Computed values

Within r²SCAN, tetragonal Mn1 Pd8 (1 1 0) (No. 139) (11.6 Å thin film) is found to have a DOS within ~0.2 eV of E_F of 0.977 states/eV per atom, a spin polarization P close to the Fermi level of -21.55 % and a maximum spin magnetic moment on a single atom of 4.110 μ_B.
orthorhombic Co1 Mo1 Nb1 Ti1 (1 0 0) (No. 44) (11.1 Å thin film) was studied in HSE, where its DOS within ~0.2 eV of E_F equals 0.683 states/eV per atom.
The (111) surface of In3Sn (Pm-3m) (10.8 Å film) was studied in r²SCAN+SOC (remark: doubtful), where its DOS within ~0.2 eV of E_F equals 0.503 states/eV per atom.
Within r²SCAN, a (10-10) slab of cubic gold (Au) (No. 225) (11.1 Å thin film) (remark: doubtful) is found to have a DOS within ~0.2 eV of E_F of 0.268 states/eV per atom.
Within GGA-PBEsol, the (11-20) surface of Ti2RhC (R-3m) (4.4 Å film) is found to have a DOS within ~0.2 eV of E_F of 1.023 states/eV per atom.
Within rMS-RPBEl, SrCo2PAs (I4mm) is found to have a DOS within ~0.2 eV of E_F of 0.640 states/eV per atom, a spin polarization P close to the Fermi level of 37.63 % and a maximum spin magnetic moment on a single atom of 0.373 μ_B.
Within r²SCAN, a (100) film of Ta4N5 (about 14 Å thick) is found to have a DOS within ~0.2 eV of E_F of 0.271 states/eV per atom.
CuAu-type NbIr was studied in HISS, where its DOS within ~0.2 eV of E_F equals 0.641 states/eV per atom and its avg. Fermi velocity v_F equals 7.485 10⁵ m/s.
rhombohedral ordered Ga0.4Al0.6 (No. 166) was studied in GGA-PBEsol, where its DOS within ~0.2 eV of E_F equals 0.388 states/eV per atom.
Within HSE12, hexagonal Rh3 Ru4 (0001) (No. 176) (4.3 Å thin film) is found to have a DOS within ~0.2 eV of E_F of 0.743 states/eV per atom.
Within HSE, MnP-type IrSi (Pnma) is found to have a DOS within ~0.2 eV of E_F of 0.286 states/eV per atom.
Within BEEF-vdW, a slab cut parallel to the (10-10) plane of Sc1 Zn6 Zr2 (film thickness ca. 13 Å, Miller–Bravais indices {11-20} in the hexagonal parent, Mg substitution at the outermost Zn positions) is found to have a DOS within ~0.2 eV of E_F of 0.888 states/eV per atom.
Within HSE, hexagonal C2 Ga1 Nb4 P1 (11-20) (No. 187) (6.4 Å thin film) is found to have a DOS within ~0.2 eV of E_F of 0.454 states/eV per atom.
monoclinic Ca2 N5 W2 (0 0 1) (No. 12) (17.1 Å thin film) was studied in r²SCAN+D3(BJ), where its DOS within ~0.2 eV of E_F equals 0.274 states/eV per atom.
Within SG4, rhombohedral C1 S1 V2 (No. 166) is found to have a DOS within ~0.2 eV of E_F of 0.591 states/eV per atom and an avg. Fermi velocity v_F of 3.130 10⁵ m/s.
Within mBEEF, Ti5In4 (I4/mmm) is found to have a DOS within ~0.2 eV of E_F of 0.630 states/eV per atom.
TaAu5 (Amm2) was studied in LDA, where its DOS within ~0.2 eV of E_F equals 0.435 states/eV per atom.
Within LDA, tetragonal Al2 Co3 Ga1 (No. 123) is found to have a DOS within ~0.2 eV of E_F of 0.576 states/eV per atom.
Within GGA-PBEsol, hexagonal Cu4 Ga2 Sc1 Zr1 (11-20) (No. 187) (8.3 Å thin film) is found to have a DOS within ~0.2 eV of E_F of 0.782 states/eV per atom.
Within vdW-DF2, the (100) surface of Np2Pt2In (P4/mbm) (7.6 Å film) (remark: not the ground state) is found to have a DOS within ~0.2 eV of E_F of 1.306 states/eV per atom, a spin polarization P close to the Fermi level of 51.02 % and a maximum spin magnetic moment on a single atom of 3.932 μ_B.
Within HSE, delafossite RhPdO2 (10-10) (5.2 Å thin film) is found to have a DOS within ~0.2 eV of E_F of 0.285 states/eV per atom.
tetragonal Ag2 Au3 (1 1 0) (No. 139) (8.1 Å thin film) was studied in r²SCAN+SOC (remark: doubtful), where its DOS within ~0.2 eV of E_F equals 0.264 states/eV per atom.
orthorhombic Co3 Si1 (No. 59) was studied in GGA-PBEsol, where its DOS within ~0.2 eV of E_F equals 1.209 states/eV per atom, its spin polarization P close to the Fermi level equals -49.99 % and its maximum spin magnetic moment on a single atom equals 1.018 μ_B.
A slab cut parallel to the (10-11) plane of iron monostannide (FeSn) (~8 Å thick) was studied in r²SCAN, where its DOS within ~0.2 eV of E_F equals 0.454 states/eV per atom, its spin polarization P close to the Fermi level equals -21.83 % and its maximum spin magnetic moment on a single atom equals 2.908 μ_B.